{"compound": "chlorinated (-111) facet of m-HfO₂ carrying 9.2 Cl per square nanometre", "system": "reaction Hf* + Cl* + iPrOH(g) → Hf(OiPr)* + HCl(g) at a top Hf atom (originally bonded to 4 O and 3 Cl), 1.31 nm^2 surface supercell", "method": "r²SCAN+rVV10", "remark": "not checked against measurements; a state may be metastable; includes the strain of a crowded layer; may include a rearrangement of the surface", "reaction energy of the ligand uptake step [eV]": -0.39}
{"compound": "ZrO₂(-111) (monoclinic, fluorinated surface, 18.0 F/nm²)", "system": "reaction ZrBr* + F* + SiBr4(g) → ZrBr2* + SiFBr3(g) at a top Zr atom (originally bonded to already come out onto the surface, 6.4 Å from its site, and has 6 F), reconstructed surface, 1.33 nm² cell", "method": "rev-vdW-DF2//r²SCAN+rVV10", "remark": "not checked against measurements; a state may be metastable; the surface has many rebuilt forms, and lower ones may exist; the surface is metastable, as it has a lower form", "reaction energy of the ligand uptake step [eV]": -0.21}
{"compound": "pristine amorphous Al₂O₃ surface", "system": "reaction AlCl3(py)* + pyridine(g) → AlCl3(py)2* (py = pyridine) at a top Al atom (originally bonded to 3 O), 1.11 nm^2 surface supercell", "method": "HSE06-D3(BJ)//r²SCAN+rVV10", "remark": "not checked against measurements; a state may be metastable; crowded by its periodic images; one patch of a glass that a learned potential made", "reaction energy of the ligand uptake step [eV]": -0.67}
{"compound": "amorphous SiO₂ (4.1 F nm⁻²)", "system": "reaction Si* + F* + HBr(g) → SiBr* + HF(g) at a top Si atom (originally bonded to 3 O and 1 F), 1.45 nm^2 surface supercell", "method": "ωB97M-V//r²SCAN+rVV10", "remark": "not checked against measurements; one patch of a glass that a learned potential made", "reaction energy of the ligand uptake step [eV]": 0.62}
{"compound": "unmodified (10-10) surface of B4-type (wurtzite) ZnO", "system": "reaction Zn* + CF3COOH(g) → Zn(CF3COO)* + H* (on O) at a top Zn atom (originally bonded to 3 O), 1.34 nm^2 surface supercell", "method": "r²SCAN+rVV10", "remark": "not checked against measurements", "reaction energy of the ligand uptake step [eV]": -2.52}
{"compound": "clean In₂O₃(111) surface of the bixbyite phase", "system": "reaction In(OiPr)* + iPrOH(g) → In(OiPr)2* + H* (on O) at a top In atom (originally bonded to 5 O), 1.78 nm^2 surface supercell", "method": "HSE06-D3(BJ)//r²SCAN+rVV10", "remark": "not checked against measurements; a state may be metastable", "reaction energy of the ligand uptake step [eV]": -1.69}
{"compound": "bare MgO(100)", "system": "reaction Mg* + CF3COOH(g) → Mg(CF3COO)* + H* (on O) at a top Mg atom (originally bonded to 5 O), 1.41 nm² cell", "method": "HSE06-D3(BJ)//r²SCAN+rVV10", "remark": "not checked against measurements", "reaction energy of the ligand uptake step [eV]": -1.97}
{"compound": "HfF₄(100) surface", "system": "reaction Hf(acac)* + F* + Hacac(g) → Hf(acac)2* + HF(g) at a top Hf atom (originally bonded to 6 F), 1.52 nm^2 surface supercell", "method": "r²SCAN+rVV10", "remark": "not checked against measurements; a state may be metastable", "reaction energy of the ligand uptake step [eV]": -0.16}